First-principles data

Calculations on B on Si's site next to La on Hf's site in HfSiO4 in I41/amd (charge -1, Cs symmetry) with PBEsol at r²SCAN's lattice yield an average B–O bond length over 4 bonds to the defect B of 1.479 Å.